DFT results

rev-vdW-DF2 predicts that the bond-breaking step SiH4* → SiH3* + H* on bromine-precovered molybdenum (110), 3.6 Br nm⁻² (1.12 nm² surface supercell) (remark: this method missed its lab check on clean surfaces' barriers; an adsorbed state may be short-lived; it may split as it lands) has an activation energy from the adsorbed reactant of 0.05 eV.
rev-vdW-DF2 gives the reaction Ti(Cp)* → Ti(cyclo[CCHCHCHCH])* + H* on Si-terminated C49-TiSi2(021) (axes a < c < b) (remark: this method missed its lab check) an activation energy from the adsorbed reactant of 2.03 eV.
optB88-vdW//rev-vdW-DF2 predicts that the reaction Ti(CH3CH(CH3)O)2* → Ti(CH3CH(CH3)O)* + CH3CH(CH3)O* on Al-terminated Al3Ti(110) (remark: the same calculation in rev-vdW-DF2 missed its lab check; the program warned about an electronic state) has an activation energy from the adsorbed reactant of 1.14 eV.
optB88-vdW//rev-vdW-DF2 predicts that the reaction WCp2* → W(cyclo[CCHCHCHCH])(Cp)* + H* on W(110) (remark: the same calculation in rev-vdW-DF2 missed its lab check) has an activation energy from the adsorbed reactant of 0.42 eV.
RPBE//rev-vdW-DF2 gives the reaction Ru(acac)2(CO)2* → Ru(acac)(CO)2* + acac* on Ru(0001) (acac: acetylacetonate) (remark: DFT didn't follow the whole path; the reactant is unbound in this method, so this means little) an activation energy from the adsorbed reactant of 0.78 eV.
RPBE//rev-vdW-DF2 predicts that the loss of one H atom from adsorbed CH3C(O)CHC(CH2)O to the Rh(211) surface, leaving CH2C(O)CHC(CH2)O* and H* has an activation energy from the adsorbed reactant of 0.84 eV.
r2SCAN+rVV10//rev-vdW-DF2 predicts that H atom transfer from adsorbed CH2CHC to the Al-terminated RuAl(100) surface, leaving CHCHC* (remark: the same calculation in rev-vdW-DF2 missed its lab check) has an activation energy from the adsorbed reactant of 1.24 eV.
rev-vdW-DF2 gives the reaction Ir(C2H4)2(Cp)* → Ir(C2H4)2* + (Cp)* on Ir(211) (remark: this method missed its lab check; it probably has a faster way to split; DFT didn't follow the whole path) an activation energy from the adsorbed reactant of 0.55 eV and an ETS relative to the gas-phase reactant of -3.12 eV.
r2SCAN+rVV10//rev-vdW-DF2 predicts that Al(N(CH3)2)Cl(ads) → Al(N(CH3)2)(ads) + Cl(ads) on γ-TiAl(110) (Al termination) (remark: the same calculation in rev-vdW-DF2 missed its lab check; the slab's lower magnetic state isn't used) has an activation energy from the adsorbed reactant of 0.94 eV.
r2SCAN+rVV10//rev-vdW-DF2 predicts that the transformation of surface-bound Ti(NH2)Cl into surface-bound Ti(HCl)(NH) on the nitrogen/titanium-terminated (100) face of TiN (remark: the same calculation in rev-vdW-DF2 missed its lab check) has an activation energy from the adsorbed reactant of 3.42 eV.
RPBE//rev-vdW-DF2 predicts that the reaction HCOOH* → CHOH* + O* on Ni(111) has an activation energy from the adsorbed reactant of 1.40 eV and an ETS relative to the gas-phase reactant of 1.34 eV.
RPBE//rev-vdW-DF2 gives *COOH → *CO + *OH on the Al-terminated (110) facet of Al3Ta an activation energy from the adsorbed reactant of 0.90 eV.